Computed values

HSE06 gives Sr$_2$ZrPbO$_6$ (P2$_1$/c) a calculated bandgap energy of 3.75 eV. HSE06 gives Ru$_2$Ir$_4$CoCu (C222) a calculated bandgap energy of 0.00 eV. r2SCAN+D4 predicts that C$_4$H$_{12}$Br$_4$CuN$_2$ (C2/c) (pressure: 9 GPa) has a calculated bandgap energy of 0.67 eV. r2SCAN predicts that BaAgSb (P-6m2) has a calculated bandgap energy of 0.31 eV. HSE06 predicts that YbRuIn$_2$ (Cmcm) (fixed YbNiIn$_2$ cell) has a calculated bandgap energy of 0.00 eV. r2SCAN predicts that CuC2N3 (Pnma) has a calculated bandgap energy of 2.92 eV. PBEsol gives UPt4B (P6/mmm) (+1% biaxial strain in the (11-20) plane) a calculated bandgap energy of 0.00 eV. HSE06 gives HgAsP (C2) ([010] axis strained by -3.6%, remaining dimensions unchanged) a calculated bandgap energy of 0.00 eV.